Calculations on Rh(acac)(cod) adsorbed on Rh(211) precovered with 5.6 Al per nm² (1.78 nm² cell, acac: acetylacetonate, cod: 1,5-cyclooctadiene) with rev-vdW-DF2 (remark: this method missed its lab check on clean surfaces; it may split as it lands) yield an adsorption energy ΔE_ads (exothermic negative) of -3.21 eV.
Calculations on I(ads) on Ru(0001) with an existing CH3 coverage of 5.9 nm⁻² (1.02 nm² cell) with rev-vdW-DF2 (remark: this method missed its lab check on clean surfaces) yield an adsorption energy ΔE_ads (exothermic negative) of -3.42 eV and an adsorption energy difference from the bare surface (positive if weaker) of 0.28 eV.
With rev-vdW-DF2, we obtain for Mo((CH3)3CN)2(N(CH3)2)2 adsorbed on Mo(321) precovered with 7.8 H per nm² (1.67 nm² cell) (remark: this method missed its lab check on clean surfaces) an adsorption energy ΔE_ads (exothermic negative) of -4.12 eV.
With rev-vdW-DF2//r2SCAN+rVV10, we obtain for HCOOH on clean GaN(10-10) (coverage 1.01 per nm², intact) (remark: not checked against measurements; at best metastable, as a reacted form is lower in r2SCAN+rVV10) an adsorbate binding energy Eb (more negative = stronger binding) of -1.52 eV.